DFT results

DD-r²SCAN gives a substitutional B impurity in silicon (minimum-energy configuration at every charge state) a principal value of the isotropic elastic dipole tensor, P, for q = -1 and E$_F$ = E$_{VBM}$ (positive = expansive) of -11.1 eV.